DFT results

Calculations on Al1 La2 Mn1 O6 (P4/mmm, #123) (under an applied pressure of 10 GPa) with PBEsol yield a DOS near E$_F$ (about ±0.2 eV) of 0.239 states/eV per atom and a spin polarization around the Fermi energy of -54.95 %.